DFT results

Formula  Functional  Remark  Thermochemical onset at 0 K [eV]
dissociative electron attachment to gas-phase SnH(CF<sub>3</sub>) yielding H⁻ and Sn(CF<sub>3</sub>)  B2GP-PLYP-D3(BJ)//ωB97X-D3(BJ)  not checked against measurements  1.99